DFT results

According to DFT-PBEsol, Ni_Co in HfCoSi [P4/nmm, No. 129] (1 out of 8) has a density of states within about 0.4 eV of the Fermi level of 0.667 states/eV per atom.
At the PET-OMat-S (machine-learned potential) level, FeCo3Ga4 [P4/mmm, No. 123] shows a shear modulus (Hill average) of 70.70 GPa, a Young's modulus (Hill average) of 186.8 GPa, an elastic constant C11 of 224.9 GPa, an elastic constant C12 of 153.8 GPa, an elastic constant C13 of 142.2 GPa and an elastic constant C33 of 237.5 GPa.